Calculated properties

We ran HSE06 on near-interface V_O, SiO₂ on Si-strained Si₀.₇₅Ge₀.₂₅(001) (site with bonds to 2 Si in the amorphous SiO₂ layer, 4.5 Å from interface 2, EF at the top of the Si₀.₇₅Ge₀.₂₅ valence band, with respect to O₂ molecules) (remark: one site in one model; not converged with the cell's size; not checked against measurements) and found that its formation energy (charge +2) is 8.00 eV.